- LiHTe in Ama2: r2SCAN meta-GGA hole effective mass (harmonic mean over directions) 0.643 m_0